Computed values

GGA-PBEsol run on In3NAs2 [P3m1], biaxially strained by +2% in the (10-10) plane (remark: without LO-TO splitting) finished: ω_max(Γ) = 470 cm⁻¹
PET-OMat-S (machine-learned potential) run on PdNi8 [I4/mmm] (remark: without LO-TO splitting) finished: ω_max(Γ) = 269 cm⁻¹
r²SCAN run on full-Heusler Rh2MnSb [Fm-3m] (remark: without LO-TO splitting) finished: ω_max(Γ) = 206 cm⁻¹
r²SCAN run on In2ScLaO6 [R-3] (remark: without LO-TO splitting) finished: ω_max(Γ) = 591 cm⁻¹
optB88-vdW run on AlAsSiSe [P3m1] (remark: without LO-TO splitting) finished: ω_max(Γ) = 489 cm⁻¹
r²SCAN run on Li5HF4 [R-3m], biaxially strained by +3% in the (0001) plane (remark: without LO-TO splitting) finished: ω_max(Γ) = 1085 cm⁻¹
GGA-PBEsol run on HfZnMgO4 [Imma] (remark: without LO-TO splitting) finished: ω_max(Γ) = 668 cm⁻¹
GGA-PBEsol run on CoGe2 [Cmce], -0.75% biaxial strain in the (001) plane (remark: without LO-TO splitting) finished: ω_max(Γ) = 306 cm⁻¹
GGA-PBEsol run on TaCu3Se2Te2 [Cmm2] (remark: without LO-TO splitting) finished: ω_max(Γ) = 274 cm⁻¹
vdW-DF-C09 run on Ti2MgO4 spinel [Fd-3m], ε_[001] = +2%, uniaxial (remark: without LO-TO splitting) finished: ω_max(Γ) = 644 cm⁻¹
GGA-PBEsol run on Rh3AsP [I212121], +2.4% biaxial (100) strain at constant perpendicular cell length (remark: without LO-TO splitting) finished: ω_max(Γ) = 376 cm⁻¹
GGA-PBEsol run on Fe3Cd2Si [R-3m], biaxially strained by +2.4% in the (0001) plane (remark: without LO-TO splitting) finished: ω_max(Γ) = 413 cm⁻¹
HSE run on ZnPt2Sc [P4/mmm] (remark: without LO-TO splitting) finished: ω_max(Γ) = 297 cm⁻¹
HSE run on Ag3BaSi [R3m] (remark: without LO-TO splitting) finished: ω_max(Γ) = 277 cm⁻¹
PET-OMat-S (machine-learned potential) run on AuRb3Cl2 [I4/mmm] (remark: without LO-TO splitting) finished: ω_max(Γ) = 118 cm⁻¹
r²SCAN run on In2Al2AsBi3 [P3m1] (remark: without LO-TO splitting) finished: ω_max(Γ) = 336 cm⁻¹